DFT results

[PBEsol] Rb2ZrCl2I4 (C2/m), +1.5% biaxial strain in the (001) plane: energy relative to the unstrained structure = 1.393 meV atom⁻¹, direction-averaged in-plane stress σip (positive for tension) = 0.386 GPa
[r2SCAN] In₂GaP₃ (P3m1, trigonal), -2.25% biaxial strain parallel to (0001): energy relative to the unstrained structure = 12.41 meV atom⁻¹, direction-averaged in-plane stress σip (positive for tension) = -3.770 GPa
[PET-OMat-S (machine-learned potential)] ordered Cd₀.₅Zn₀.₅S (R3m, rhombohedral), strained +1.5% in shear between [0001] and [112̄0]: energy relative to the unstrained structure = 0.332 meV atom⁻¹, shearing stress (τ) = 0.303 GPa
[PET-OMAD-S (machine-learned potential)] ordered Ga₀.₂Al₀.₈N (Imm2, orthorhombic), under uniaxial strain of +1% in the [100] direction: energy relative to the unstrained structure = 0.903 meV atom⁻¹, stress along the uniaxial loading direction (positive for tension) = 2.759 GPa
[PET-MAD-S 1.6 (machine-learned potential)] Zn₂HgSe₂Te (Cm, monoclinic), strained +0.75% in shear between [100] and [010]: energy relative to the unstrained structure = 0.132 meV atom⁻¹, shearing stress (τ) = 0.170 GPa
[PBEsol] NaTl₃Br₄ (Cmmm, orthorhombic), under uniaxial strain of +3% in the [010] direction: energy relative to the unstrained structure = 3.623 meV atom⁻¹, stress along the uniaxial loading direction (positive for tension) = 1.084 GPa
[r2SCAN+D3(BJ)-ATM] tetragonal BaO₂, under uniaxial strain of +0.75% in the [001] direction: energy relative to the unstrained structure = 0.380 meV atom⁻¹, stress along the uniaxial loading direction (positive for tension) = 0.970 GPa
[PET-OMat-S (machine-learned potential)] Ge₃SeTe₂ (P3m1, trigonal), +2.4% equibiaxial strain in (0001), other strain components zero: energy relative to the unstrained structure = 8.810 meV atom⁻¹, direction-averaged in-plane stress σip (positive for tension) = 2.124 GPa
[r2SCAN] BaZnO₂ (P3₁21, trigonal), uniaxial [0001] strain of -3.6%, laterally clamped: energy relative to the unstrained structure = 9.629 meV atom⁻¹, stress along the uniaxial loading direction (positive for tension) = -5.241 GPa
[vdW-DF-C09] cassiterite (SnO₂), +1.5% equibiaxial strain in (100), other strain components zero: energy relative to the unstrained structure = 7.093 meV atom⁻¹, direction-averaged in-plane stress σip (positive for tension) = 5.716 GPa
[PBEsol] Fr₂NbOF₅ (I4mm, tetragonal), under uniaxial strain of -1.5% in the [100] direction: energy relative to the unstrained structure = 0.202 meV atom⁻¹, stress along the uniaxial loading direction (positive for tension) = -0.184 GPa
[r2SCAN+D3(BJ)-ATM] GaAl₂B₂N₅ (Cm, monoclinic), strained +1.8% in shear between [001] and [010]: energy relative to the unstrained structure = 1.536 meV atom⁻¹, shearing stress (τ) = 3.177 GPa
[PBEsol] ordered In₀.₅Ga₀.₂₅Al₀.₂₅Sb₀.₇₅As₀.₂₅ (P1, triclinic), -2% biaxial strain parallel to (001): energy relative to the unstrained structure = 5.766 meV atom⁻¹, direction-averaged in-plane stress σip (positive for tension) = -1.585 GPa
[PET-OMat-S (machine-learned potential)] GaAl₂N₃ (P6₃mc, hexagonal), +1% equibiaxial strain in (0001), other strain components zero: energy relative to the unstrained structure = 3.191 meV atom⁻¹, direction-averaged in-plane stress σip (positive for tension) = 4.547 GPa
[SevenNet-0 (machine-learned potential)] ZnS (P6₃mc, hexagonal), +2% biaxial strain parallel to (0001): energy relative to the unstrained structure = 6.938 meV atom⁻¹, direction-averaged in-plane stress σip (positive for tension) = 2.673 GPa
[r2SCAN+rVV10] rhombohedral graphite (C), -2.4% equibiaxial strain in (0001), other strain components zero: energy relative to the unstrained structure = 43.47 meV atom⁻¹, direction-averaged in-plane stress σip (positive for tension) = -34.75 GPa